Simulation summary

| Formula | System | Method | n(589 nm) with excitonic effects | measured |
|---|---|---|---|---|
| ilmenite-type magnesium metasilicate | ε_[0001] = +3%, uniaxial | HSE06+BSE | 1.775 | unstrained MgSiO3 (clinoenstatite): refractive index = 1.66 (at 589 nm, single value) |